First-principles data

| compound | space group | case | method | remark | surface energy γ [J m-2] |
|---|---|---|---|---|---|
| Li3AlF6 | C2/m | (010) surface | DFT-r2SCAN | perhaps lowered by a distortion | 0.33 |
| Pd6S | P-31c, #163 | (11-21)-oriented surface | DFT-r2SCAN | - | 1.32 |
| Cu3Ti2TaO8 | P2/m | (110) surface | DFT-r2SCAN | - | 0.67 |
| Na2BeO2 | P21/c, #14 | (101)-oriented surface | DFT-r2SCAN | - | 0.76 |